1. Al<sub>4</sub>CN<sub>2</sub>O (I-42m): SOGGA volume 10.8 Å³/atom
2. GaPd<sub>6</sub>Nb (P4/mmm): DFT-PBEsol volume 14.7 Å³/atom
3. ordered Hg<sub>0.25</sub>Cd<sub>0.75</sub>Se<sub>0.25</sub>Te<sub>0.75</sub> (P3m1): MS0 volume 33.2 Å³/atom
4. TiHf<sub>3</sub>CN<sub>3</sub> (Pmmm): PET-OMAD-S (machine-learned potential) volume 11.1 Å³/atom